{"formula": "amorphous InGaZnO4 (cooled at 270 K/ps)", "case": "Ga atom (bonded to 5 O; 3.89 Å from the defect) at interstitial H (charge -1; as H on metal; nearest metals Ga at 1.7 Å, In at 2.3 Å, Ga at 2.5 Å, Ga at 2.6 Å and Zn at 3.1 Å)", "xc": "HSE06 on r2SCAN geometries", "remark": "such values missed their lab check; a learned potential made the glass; usually not the lowest form at this charge", "⁷¹Ga quadrupolar coupling constant C_Q [MHz]": -11.8}